Al replacing N in the TiN(111)/m-HfO₂(001)/TiN(111) MIM stack (site in the electrode's interface layer (interface 1), CN(Ti) = 6, 6.3×10¹³ cm⁻²) was studied in LAK (remark: one site in one model; the defect moves or rebonds away from this site), where its Bader charge of the Al atom equals 0.48 e.